With r²SCAN, we obtain for an In atom (bonded to 4 O; 3.42 Å from the defect) at interstitial H (charge -1; as H on metal; nearest metals Ga at 1.6 Å, Zn at 2.0 Å, Ga at 2.7 Å, Ga at 2.8 Å and Zn at 3.0 Å) in amorphous InGaZnO4 (cooled at 3 K/ps) (remark: such values missed their lab check, which had only other elements; a learned potential made the glass; usually not the lowest form at this charge) a C_Q(¹¹⁵In) of -262 MHz and a η (EFG) of 0.84.